Calculated properties

Compound & Space group & Theory & Result \\
\hline
rhombohedral AgIrO2 & R-3m & HSE06 & total magnetic moment per atom 0.00 μB per atom \\
orthorhombic BaCo2O4 & Imm2 & r2SCAN+U & crystallographic density Dx 4.95 g cm⁻³ \\
Rb2CuTaSe4 & Fddd & r²SCAN & theoretical Eg (direct) 2.14 eV \\
hexagonal C2F3Na7O6 & P-6 & r²SCAN & V/N 12.3 Å3/atom \\
RbCuMoS4 & I-4 & r²SCAN & V/N 25.8 Å3/atom \\
triclinic FeMoO7V & P-1 & r2SCAN+U & formation energy from the elements -1.94 eV atom⁻¹ \\
KCuMoS4 & I-4 & r2SCAN+rVV10 & crystallographic density Dx 3.25 g cm⁻³; ΔE vs. competing phases 31 meV/atom; E_coh 4.16 eV atom⁻¹ \\
tetragonal F6NbV & I4/mmm & r2SCAN+U+rVV10 & crystallographic density Dx 3.28 g cm⁻³; ΔE vs. competing phases 21 meV/atom \\